formula; space group; functional; result
rhombohedral Mg2Sc3VS8; R-3m, #166; r²SCAN; splitting between the top valence band and the next same-spin band 0.03 eV
Ruddlesden–Popper SrLa2Fe2O7; I4/mmm, #139; r2SCAN+U; splitting between the top valence band and the next same-spin band 0.00 eV
cotunnite-type MnF2; Pnma; r2SCAN+U; splitting between the top valence band and the next same-spin band 0.02 eV
K2UGeS4; P2/m; r2SCAN+rVV10; splitting between the top valence band and the next same-spin band 0.39 eV
EuTmCuS3; Cmcm; r²SCAN; "splitting between the top valence band and the next same-spin band 0.00 eV; magnitude of the VBM offset between spin channels 1.34 eV"
triclinic C20H20N6NiO10; P-1, #2; r2SCAN+rVV10; "splitting between the top valence band and the next same-spin band 0.31 eV; magnitude of the VBM offset between spin channels 0.18 eV"
Sc7CBr12; R3; r2SCAN+rVV10; splitting between the top valence band and the next same-spin band 0.00 eV
CrV3(PO4)6; R3; r2SCAN+U; "splitting between the top valence band and the next same-spin band 0.00 eV; magnitude of the VBM offset between spin channels 0.75 eV"
trigonal Fr3NaMn2Cl8; P-3m1, #164; r2SCAN+U+rVV10; splitting between the top valence band and the next same-spin band 0.00 eV
monoclinic Tl2NpTe3; C2/m, #12; r2SCAN+rVV10; splitting between the top valence band and the next same-spin band 0.35 eV
monoclinic VSb2F8; C2/c, #15; r2SCAN+U; splitting between the top valence band and the next same-spin band 0.00 eV
triclinic AgSO4; P-1, #2; r²SCAN; splitting between the top valence band and the next same-spin band 0.01 eV